Q: What does r2SCAN+rVV10 give for P2O3 in P2_1?
A: The bulk modulus divided by modulus of rigidity is 1.29, the speed of sound (longitudinal) is 4.40 km s⁻¹, the S-wave velocity VS is 2.72 km s⁻¹, the average acoustic velocity is 3.00 km s⁻¹, the Debye temperature TD is 370 K and the minimum lattice thermal conductivity κ_min is 0.94 W/(m K).

Task: estimate the r2SCAN+rVV10 result for SmPuSbI2 in P3m1.
Answer: E_form -1.41 eV/atom

Q: What does r2SCAN+U+rVV10 shifted to the HSE06 gap give for KTlNiCl6 in P-31c?
A: The direct optical absorption onset E_onset at 1 μm⁻¹ is 3.79 eV, the calculated optical absorption onset relative to Eg is 0.25 eV, the direct optical absorption onset E_onset at 10 μm⁻¹ is 4.06 eV, the direct optical absorption coefficient α at λ = 589 nm is 0.00 per μm and the theoretical maximum power conversion efficiency of a 0.5 μm thick solar cell from direct absorption is 0.5 %.

Q: What does DFT (r2SCAN) give for Hf5Ga3S in P63/mcm?
A: The E_form is -0.83 eV/atom.

Task: estimate the DFT (r2SCAN) result for BaLa2Cu6 in P6/mmm.
Answer: ⟨q_Bader⟩(Ba) 1.12 e, ⟨q_Bader⟩(La) 1.44 e and ⟨q_Bader⟩(Cu) -0.67 e

Task: estimate the DFT (r2SCAN) result for Hf2PtAl3 in P6_3/mmc (remark: metallic, and in good metals electrons carry most of the heat).
Answer: bulk modulus divided by modulus of rigidity 1.54, speed of sound (longitudinal) 5.24 km s⁻¹, S-wave velocity VS 3.09 km s⁻¹, average acoustic velocity 3.42 km s⁻¹, Debye temperature TD 398 K and minimum lattice thermal conductivity κ_min 0.97 W/(m K)

Task: estimate the DFT (r2SCAN) result for Ca6GeO8 in Fm-3m.
Answer: Ca-site Vzz 3.91 ×10²¹ V/m², Ca quadrupolar asymmetry parameter ηQ 0.62, magnitude of the Ca quadrupole coupling constant 3.86 MHz, highest pure quadrupole resonance frequency of calcium 0.794 MHz and Ge-site Vzz 0.00 ×10²¹ V/m²

Task: estimate the DFT (r2SCAN) result for CaBe2Ge2-type SrPd2Sb2.
Answer: unscreened plasma frequency 3.91 eV, √⟨v_F²⟩ 5.65 ×10⁵ m/s, electrical resistivity times electron MFP 19.8 ×10⁻¹⁶ Ω m², smallest principal plasma frequency 2.47 eV, largest intraband plasma frequency 4.46 eV and ρλ product along the best axis 15.5 ×10⁻¹⁶ Ω m²